Simulation summary

Pd on Ru's site in amorphous Ru37Ta37N26 (mean over sites) was studied in r2SCAN meta-GGA (remark: not checked against measurements; a learned potential made the glass; only 2 sites gave a value; sites were chosen for an easy hop of the host's atom), where its Eb(solute–V_Ru), neighbouring pair, positive for attraction equals 0.07 eV.